Computed values

monoclinic Pb2ZrTiO6 [P2_1/c] by GGA-PBEsol -> volume 12.9 Å^3/atom
tetragonal BaTiO3 [I4/m], ε_biax = +1% in the (001) plane by LDA -> calculated smallest valence-to-conduction band gap at the same k-point 2.523 eV [experiment: unstrained BaTiO3 (tetragonal, P4mm): smallest direct gap = 3.13 eV (single crystal, 298 K, from k^2 extrapolation, optical absorption edge)]